First-principles data

In-Ga-Zn oxide (amorphous, 3:2:1 metal atomic ratio), Ga atom (bonded to 5 O; 2.54 Å from the defect) at an O vacancy (charge +2; the missing O was bonded to 1 In, 1 Ga and 2 Zn; nearest metals In at 2.2 Å, Zn at 2.3 Å, Ga at 2.5 Å, Zn at 2.6 Å and In at 3.6 Å) by r2SCAN (remark: such values missed their lab check; a learned potential made the glass; includes a lasting rearrangement of the glass) => nuclear quadrupole coupling constant C_Q of ⁷¹Ga -12.6 MHz, asymmetry η_Q of the quadrupole coupling tensor 0.40
non-crystalline In-Ga oxide of metal composition In:Ga = 1:5, Ga atom (bonded to 5 O; to 4 O without the defect; 3.47 Å from the defect) at interstitial H (charge -1; as a hydroxyl; nearest metals Ga at 2.3 Å, Ga at 2.5 Å, Ga at 2.6 Å, Ga at 2.7 Å and Ga at 2.9 Å) by LAK on r2SCAN geometries (remark: such values missed their lab check; a learned potential made the glass; metals trap two of the electrons, and in HSE06 such forms are almost never as stable as charge +1; includes a lasting rearrangement of the glass) => nuclear quadrupole coupling constant C_Q of ⁷¹Ga -3.7 MHz
non-crystalline Ga-Zn oxide of metal composition Ga:Zn = 1:2, Ga atom (bonded to 4 O at 1.82 to 1.85 Å), defect-free, melt-quenched sample 6 by r2SCAN (remark: such values missed their lab check; a learned potential made the glass; the sign means little, as η is near 1) => nuclear quadrupole coupling constant C_Q of ⁷¹Ga 10.6 MHz, asymmetry η_Q of the quadrupole coupling tensor 0.96
In-Ga-Zn oxide (amorphous, 1:2:1 metal atomic ratio), Ga atom (bonded to 5 O; 3.82 Å from the defect) at an O vacancy holding one H (charge -1; as H on metal; the missing O was bonded to 1 In and 2 Ga; nearest metals Ga at 1.9 Å, In at 2.0 Å, Ga at 2.5 Å, Zn at 2.7 Å and In at 3.1 Å) by HSE06 on r2SCAN geometries (remark: such values missed their lab check; a learned potential made the glass; metals trap two of the electrons, and in HSE06 such forms are almost never as stable as charge +1; includes a lasting rearrangement of the glass) => nuclear quadrupole coupling constant C_Q of ⁷¹Ga 20.1 MHz
In-Ga-Zn oxide (amorphous, 1:4:1 metal atomic ratio), Ga atom (bonded to 4 O at 1.82 to 1.89 Å), defect-free, melt-quenched sample 5 by r2SCAN (remark: such values missed their lab check; a learned potential made the glass) => nuclear quadrupole coupling constant C_Q of ⁷¹Ga -15.1 MHz, asymmetry η_Q of the quadrupole coupling tensor 0.73
low-density amorphous InGaZnO4 (5.53 g/cm³), Ga atom (bonded to 4 O; to 5 O without the defect; 2.07 Å from the defect) at an O vacancy with one H 4.3 Å away (charge +1; as H on metal; the missing O was bonded to 3 Ga and 1 Zn; the metals nearest to the vacant site are Ga at 2.1 Å, Zn at 2.2 Å, Ga at 2.4 Å, Ga at 2.5 Å and Ga at 3.1 Å) by r2SCAN (remark: such values missed their lab check; a learned potential made the glass; the structure isn't a minimum in HSE06) => nuclear quadrupole coupling constant C_Q of ⁷¹Ga -11.5 MHz, asymmetry η_Q of the quadrupole coupling tensor 0.33
non-crystalline Ga-Zn oxide of metal composition Ga:Zn = 5:1, Ga atom (bonded to 4 O at 1.82 to 1.91 Å), defect-free, melt-quenched sample 4 by HSE06 on r2SCAN geometries (remark: such values missed their lab check; a learned potential made the glass) => nuclear quadrupole coupling constant C_Q of ⁷¹Ga 16.3 MHz
non-crystalline In-Ga oxide of metal composition In:Ga = 3:1, Ga atom (bonded to 4 O; to 6 O without the defect; 2.54 Å from the defect) at an O vacancy (charge 0; the missing O was bonded to 3 In and 1 Ga; nearest metals In at 1.5 Å, In at 2.4 Å, Ga at 2.5 Å, In at 2.6 Å and In at 2.8 Å) by HSE06 on r2SCAN geometries (remark: such values missed their lab check; a learned potential made the glass; it may ionize in a larger cell; includes a lasting rearrangement of the glass) => nuclear quadrupole coupling constant C_Q of ⁷¹Ga 27.7 MHz